[r2SCAN] TaNb2MoCo2 [Fmm2]: DOS at the Fermi level (SOC included) = 0.81 per eV per atom